Calculated properties

Formula & Case & Functional & Remark & Result \\
\hline
pristine tungsten (110) substrate & O atom (in CO; bonded to C, and to 2 W of the surface) of the adsorbed product of the step Mo(CO)6 → Mo(CO)5* + CO*, surface coverage 0.88 nm⁻² & r²SCAN ΔSCF on r²SCAN+rVV10 geometries & not checked against measurements; the product may have lower forms & O 1s binding energy plus the adsorbate-free surface's work function, minus the 1s binding energy of O bonded to C in gaseous hexacarbonylmolybdenum -3.03 eV; initial-state part of the O 1s shift (relative to O bonded to C in gaseous hexacarbonylmolybdenum, after adding the adsorbate-free surface's work function) 0.00 eV; final-state (screening) part of the O 1s shift (relative to O bonded to C in gaseous hexacarbonylmolybdenum, after adding the adsorbate-free surface's work function) -3.03 eV \\
Si(100)(2×1)-H, one H atop each dimer atom & etch step (*Si)2(*SiH)SiH + HBr(g) → (*Si)2SiHBr + *SiH2 (HBr breaking the Si-Si dimer bond), surface area of 1.18 nm² per cell & ωB97M-V//r²SCAN+rVV10 with a CCSD(T) cluster correction & not checked against measurements & ΔE$_{ads}$ before reaction (negative if bound) -0.16 eV; ΔE from the separated reactants to the product -1.00 eV \\
bare TiN(100) & reaction RuO4 → RuO3* + O* at a full inhibitor layer of butanethiol (bound by BuSH → C4H9S* + ½ H2; 5.6 per nm²), less one molecule per cell,, 1.78 nm² cell & r²SCAN+rVV10 & not checked against measurements; the inhibitors move aside, over an unknown barrier; the reference layer relaxed to a lower form & reaction energy from the separated reactants to the adsorbed products -5.30 eV \\
the gas-phase dissociative electron attachment e⁻ + SF5Br → SF5⁻ + Br & - & r²SCAN-D4//ωB97X-D3(BJ) & not checked against measurements & thermodynamic energy threshold E$_{thr}$ at 0 K -2.09 eV \\
COH adsorbed on Ni-terminated δ-Ni2Si(100) (axes b < a < c) & - & RPBE//rev-vdW-DF2 & the same calculation in rev-vdW-DF2 missed its lab check & formation energy referenced to gas-phase CH$_{4}$, H$_{2}$O and H$_{2}$ 2.76 eV \\
the reaction CHNCH* → HCN* + CH* on Si-terminated tetragonal MoSi2(112) & - & rev-vdW-DF2 & this method missed its lab check; the surface itself rearranges & activation energy from the adsorbed reactant 1.17 eV \\
freestanding HfO$_{2}$ membrane with (011) faces and 4 cation layers, derived from the polar oIII polymorph (Pca2_1) & without surface passivation, polar axis along [001] & LDA on r²SCAN+rVV10 geometries & not checked against measurements; includes the effect of the field from its faces' net charge; it may have no barrier to the lower form; only metastable & surface excess energy per unit area relative to the parent crystal, averaged over both sides 1.998 J/m²; relative energy with the bulk monoclinic (P21/c) phase set to zero 1206.2 meV per cation \\
pristine aluminum (111) substrate & surface Al atom (bonded to 6 Al, and to N of the adsorbate; 0.6 Å above the adsorbate-free surface's top heavy atom; one of 2 alike) beside intact adsorbed Hf(NMe2)4, surface coverage 0.91 nm⁻² & r²SCAN ΔSCF on r²SCAN+rVV10 geometries & its lab check passed, but had no case like this & Al 2p3/2 core-level binding energy (CLBE, Fermi-level reference, aligned to one measured peak) 72.95 eV; Al 2p3/2 binding energy shift relative to the substrate peak 0.30 eV; Al 2p3/2 core-level shift excluding final-state screening, relative to the same line of the substrate 0.25 eV; Al 2p3/2 final-state shift vs. the substrate line 0.05 eV \\